| Crystal | Case | Functional | Remark | Result |
|---|---|---|---|---|
| V_O with 2 added F near the a-Al2O3/a-InGaZnO4 interface | 2.4 Å into the a-InGaZnO4 from interface 1 | HISS | one site in one model; not checked against measurements | Eb relative to 2 free F atoms (positive if bound), at fixed charge q = 0 10.48 eV; E_bind(2 F) referenced to free atoms, positive for binding, at EF = EC of a-InGaZnO4 10.48 eV |
| V_O with 2 added F near the a-SiO2/a-InGaZnO4 interface | 3.1 Å into the a-InGaZnO4 from interface 2 | r2SCAN | one site in one model; a lower structure may be missing; not checked against measurements | binding energy of 2 F relative to free atoms (positive = bound), with the Fermi level at the valence band maximum of amorphous InGaZnO4 6.84 eV; E_bind(2 F) referenced to free atoms, positive for binding, at EF = midgap of a-InGaZnO4 8.35 eV |